Computed values

When Pb4SOSeTe (P2/m) is calculated with optB88-vdW (remark: doubtful: it includes the strain energy of another functional's geometry), the energy of mixing from Pb4S2SeTe and Pb4O2SeTe in the P2/m structure is 56.29 meV/atom.